Computed values

Formula & Symmetry & Case & Functional & Remark & Result \\
\hline
TiO2-II & Pbcn & +1% uniaxial strain along [001], other dimensions held & DFT-LDA & - & mean nearest-neighbor separation 1.869 Å; shortest O–X distance (X in the first shell) 1.869 Å; longest center-to-vertex distance in the O coordination polyhedron 2.057 Å \\
rhombohedral YLa$_3$O$_6$ & R$\bar{3}$, No. 148 & - & DFT (PBE) & doubtful & m$_h$* (harmonic average over directions) 2.101 m_e \\